DFT results

When orthorhombic CaAg$_4$P$_2$ (calcium silver phosphide) (space group Cmmm, no. 65) (+1.6% (001) biaxial strain) is calculated with PET-MAD-S 1.6 (machine-learned potential), the frequency of the lowest Γ-point optical mode (negative values denote imaginary frequencies) is 59.94 cm^-1.
When SrAlF6 (space group Fm-3m) (+2.4% biaxial strain in the (001) plane) is calculated with hybrid DFT (HSE06) (remark: without LO-TO splitting), the top zone-centre optical mode is 593 cm^-1.
We ran DFT-LDA on MgRuTe (space group F-43m) and found that its mean atomic volume is 19.1 Å3/atom.
When hexagonal CsEuS$_2$ (cesium europium sulfide) (space group P6$_3$/mmc, no. 194) is calculated with DFT (PBEsol), the magnetic moment per atom is 1.50 μ_B/atom.